DFT results

According to r²SCAN+rVV10, Mg2H2O (P-3m1) (orbitals: H Mg O) has a share of Mg s at the bottom of a free layer's empty states of 73 %, a share of O s at the bottom of a free layer's empty states of 2 % and a share of O p at the bottom of a free layer's empty states of 0.0 %.